PBEsol run on La2FeScO6 in No. 123, 3 GPa finished: magnetic moment = 0.23 μB per atom
SevenNet-l3i5 (machine-learned potential) run on FeNi3B3 in Cc, +0.8% biaxial strain in the (001) plane finished: energy relative to the unstrained cell = 1.350 meV/atom, mean in-plane stress, positive in tension = 3.089 GPa
r²SCAN run on SnPb2SeTe2 in P-3m1, -1.2% uniaxial strain along [11-20] finished: lattice constant a = 4.496 Å, lattice constant c = 11.06 Å, density = 7.492 g/cm³, mean distance to the nearest neighbour = 3.137 Å, shortest distance from Pb to its first shell of neighbours = 3.101 Å, longest distance from Pb to its first shell of neighbours = 3.253 Å
r²SCAN run on rock-salt TiN in No. 225 finished: density of states within about 0.2 eV of the Fermi level = 0.408 states/eV per atom, mean Fermi velocity = 7.308 10⁵ m/s